Within r2SCAN+rVV10, melt-quenched amorphous Hf0.5La0.34Al0.16O1.251N0.333 (remark: a learned potential made the glass) is found to have a harmonic phonon specific heat at 500 K of 0.350 kJ/(kg K) and a harmonic phonon specific heat at 600 K of 0.361 kJ/(kg K).
Within r2SCAN+rVV10, melt-quenched amorphous Hf0.71Al0.29O1.59N0.177 (remark: a learned potential made the glass) is found to have a harmonic phonon specific heat at 100 K of 0.120 kJ/(kg K), a harmonic phonon specific heat at 150 K of 0.184 kJ/(kg K), a harmonic phonon specific heat at 200 K of 0.237 kJ/(kg K), a harmonic phonon specific heat at 250 K of 0.278 kJ/(kg K), a harmonic phonon specific heat at 300 K of 0.309 kJ/(kg K) and a harmonic phonon specific heat at 400 K of 0.349 kJ/(kg K).
Within r2SCAN+rVV10, melt-quenched amorphous Si60N13H27 (at.%, 1.966 g/cc) (remark: a learned potential made the glass) is found to have a harmonic phonon specific heat at 500 K of 1.03 kJ/(kg K) and a harmonic phonon specific heat at 600 K of 1.09 kJ/(kg K).
Within r2SCAN+rVV10, melt-quenched amorphous SiO1.581N0.279 (remark: a learned potential made the glass) is found to have a harmonic phonon specific heat at 500 K of 0.967 kJ/(kg K) and a harmonic phonon specific heat at 600 K of 1.03 kJ/(kg K).
Within r2SCAN+rVV10, melt-quenched amorphous 45ZrO2·36HfO2·19MgO (remark: a learned potential made the glass) is found to have a harmonic phonon specific heat at 100 K of 0.149 kJ/(kg K), a harmonic phonon specific heat at 150 K of 0.232 kJ/(kg K), a harmonic phonon specific heat at 200 K of 0.298 kJ/(kg K), a harmonic phonon specific heat at 250 K of 0.347 kJ/(kg K), a harmonic phonon specific heat at 300 K of 0.382 kJ/(kg K) and a harmonic phonon specific heat at 400 K of 0.427 kJ/(kg K).
Within r2SCAN+rVV10, melt-quenched amorphous (In2O3)0.852(WO3)0.148 (remark: a learned potential made the glass) is found to have a harmonic phonon specific heat at 500 K of 0.406 kJ/(kg K) and a harmonic phonon specific heat at 600 K of 0.417 kJ/(kg K).
Within r2SCAN+rVV10, melt-quenched amorphous 75.4SiO2·9.3P2O5·15.3CaO (remark: a learned potential made the glass) is found to have a harmonic phonon specific heat at 500 K of 0.946 kJ/(kg K) and a harmonic phonon specific heat at 600 K of 1.01 kJ/(kg K).
amorphous Si78B13Al9 oxynitride with 10% N was studied in r2SCAN+rVV10 (remark: a learned potential made the glass), where its harmonic phonon specific heat at 500 K equals 0.997 kJ/(kg K) and its harmonic phonon specific heat at 600 K equals 1.07 kJ/(kg K).
Within r2SCAN+rVV10, melt-quenched amorphous 57.1ZrO2·14.3Bi2O3·28.6WO3 (remark: a learned potential made the glass) is found to have a harmonic phonon specific heat at 100 K of 0.153 kJ/(kg K), a harmonic phonon specific heat at 150 K of 0.220 kJ/(kg K), a harmonic phonon specific heat at 200 K of 0.271 kJ/(kg K), a harmonic phonon specific heat at 250 K of 0.308 kJ/(kg K), a harmonic phonon specific heat at 300 K of 0.335 kJ/(kg K) and a harmonic phonon specific heat at 400 K of 0.371 kJ/(kg K).
Within r2SCAN+rVV10, melt-quenched amorphous B55N23H22 (at.%, 2.413 g/cc) (remark: a learned potential made the glass) is found to have a harmonic phonon specific heat at 100 K of 0.139 kJ/(kg K), a harmonic phonon specific heat at 150 K of 0.326 kJ/(kg K), a harmonic phonon specific heat at 200 K of 0.547 kJ/(kg K), a harmonic phonon specific heat at 250 K of 0.775 kJ/(kg K), a harmonic phonon specific heat at 300 K of 0.991 kJ/(kg K) and a harmonic phonon specific heat at 400 K of 1.36 kJ/(kg K).
amorphous La67Mg23Hf10 oxide was studied in r2SCAN+rVV10 (remark: a learned potential made the glass), where its harmonic phonon specific heat at 100 K equals 0.173 kJ/(kg K), its harmonic phonon specific heat at 150 K equals 0.249 kJ/(kg K), its harmonic phonon specific heat at 200 K equals 0.302 kJ/(kg K), its harmonic phonon specific heat at 250 K equals 0.337 kJ/(kg K), its harmonic phonon specific heat at 300 K equals 0.361 kJ/(kg K) and its harmonic phonon specific heat at 400 K equals 0.390 kJ/(kg K).
a-Ni77Y23 was studied in r²SCAN (remark: a learned potential made the glass), where its harmonic phonon specific heat at 500 K equals 0.372 kJ/(kg K) and its harmonic phonon specific heat at 600 K equals 0.375 kJ/(kg K).
melt-quenched amorphous 90.5Al2O3·9.5SrO was studied in r2SCAN+rVV10 (remark: a learned potential made the glass), where its harmonic phonon specific heat at 500 K equals 0.962 kJ/(kg K) and its harmonic phonon specific heat at 600 K equals 1.01 kJ/(kg K).
Within r2SCAN+rVV10, melt-quenched amorphous Hf0.87Si0.13O1.797N0.135 (remark: a learned potential made the glass) is found to have a harmonic phonon specific heat at 500 K of 0.338 kJ/(kg K) and a harmonic phonon specific heat at 600 K of 0.351 kJ/(kg K).
Within r2SCAN+rVV10, amorphous Al56Hf44 oxynitride with 50% N (remark: a learned potential made the glass) is found to have a harmonic phonon specific heat at 100 K of 0.129 kJ/(kg K), a harmonic phonon specific heat at 150 K of 0.203 kJ/(kg K), a harmonic phonon specific heat at 200 K of 0.267 kJ/(kg K), a harmonic phonon specific heat at 250 K of 0.319 kJ/(kg K), a harmonic phonon specific heat at 300 K of 0.359 kJ/(kg K) and a harmonic phonon specific heat at 400 K of 0.413 kJ/(kg K).
Within r2SCAN+rVV10, melt-quenched amorphous In8Ge9As10Te73 (remark: a learned potential made the glass) is found to have a harmonic phonon specific heat at 500 K of 0.212 kJ/(kg K) and a harmonic phonon specific heat at 600 K of 0.213 kJ/(kg K).
Within r²SCAN, a-Ni50Zr50 (at.%) (remark: a learned potential made the glass) is found to have a harmonic phonon specific heat at 500 K of 0.327 kJ/(kg K) and a harmonic phonon specific heat at 600 K of 0.329 kJ/(kg K).
Within r2SCAN+rVV10, amorphous Si93O7 at 2.329 g/cm³ (remark: a learned potential made the glass) is found to have a harmonic phonon specific heat at 100 K of 0.297 kJ/(kg K), a harmonic phonon specific heat at 150 K of 0.461 kJ/(kg K), a harmonic phonon specific heat at 200 K of 0.583 kJ/(kg K), a harmonic phonon specific heat at 250 K of 0.667 kJ/(kg K), a harmonic phonon specific heat at 300 K of 0.725 kJ/(kg K) and a harmonic phonon specific heat at 400 K of 0.795 kJ/(kg K).
melt-quenched amorphous Al0.8Sc0.2O0.83N0.447 was studied in r2SCAN+rVV10 (remark: a learned potential made the glass), where its harmonic phonon specific heat at 100 K equals 0.213 kJ/(kg K), its harmonic phonon specific heat at 150 K equals 0.381 kJ/(kg K), its harmonic phonon specific heat at 200 K equals 0.529 kJ/(kg K), its harmonic phonon specific heat at 250 K equals 0.650 kJ/(kg K), its harmonic phonon specific heat at 300 K equals 0.745 kJ/(kg K) and its harmonic phonon specific heat at 400 K equals 0.874 kJ/(kg K).
melt-quenched amorphous 58SiO2·26BaO·16ZrO2 was studied in r2SCAN+rVV10 (remark: a learned potential made the glass), where its harmonic phonon specific heat at 100 K equals 0.213 kJ/(kg K), its harmonic phonon specific heat at 150 K equals 0.307 kJ/(kg K), its harmonic phonon specific heat at 200 K equals 0.381 kJ/(kg K), its harmonic phonon specific heat at 250 K equals 0.440 kJ/(kg K), its harmonic phonon specific heat at 300 K equals 0.488 kJ/(kg K) and its harmonic phonon specific heat at 400 K equals 0.559 kJ/(kg K).
Within r2SCAN+rVV10, melt-quenched amorphous 89SiO2·4.7Al2O3·6.3SrO (remark: a learned potential made the glass) is found to have a harmonic phonon specific heat at 500 K of 0.919 kJ/(kg K) and a harmonic phonon specific heat at 600 K of 0.978 kJ/(kg K).
melt-quenched amorphous 57SiO2·26.6Al2O3·16.5HfO2 was studied in r2SCAN+rVV10 (remark: a learned potential made the glass), where its harmonic phonon specific heat at 500 K equals 0.747 kJ/(kg K) and its harmonic phonon specific heat at 600 K equals 0.790 kJ/(kg K).
Within r2SCAN+rVV10, amorphous C51Si40N9 at 2.881 g/cm³ (remark: a learned potential made the glass) is found to have a harmonic phonon specific heat at 500 K of 1.03 kJ/(kg K) and a harmonic phonon specific heat at 600 K of 1.10 kJ/(kg K).
melt-quenched amorphous 11.7Al2O3·11.2SiO2·77.1TeO2 was studied in r2SCAN+rVV10 (remark: a learned potential made the glass), where its harmonic phonon specific heat at 500 K equals 0.500 kJ/(kg K) and its harmonic phonon specific heat at 600 K equals 0.518 kJ/(kg K).